compound, space group, case, theory, change in relaxation volume upon pair formation [Å3], max. displacement of a matrix atom [Å], partial charge on aluminum from Bader analysis [e], shortest Al-Mo interatomic distance [Å], distance of the aluminum atom from its nominal lattice position [Å], partial charge on titanium from Bader analysis [e]
Mo, Im-3m, "Al-Ti pair (Al on Mo's site and Ti on Mo's site), 108-site supercell, 2.77 Å apart, on lattice sites 2.73 Å apart, sharing no host neighbours", r2SCAN, 0.3, 0.04, 0.91, 2.76, 0.01, 1.18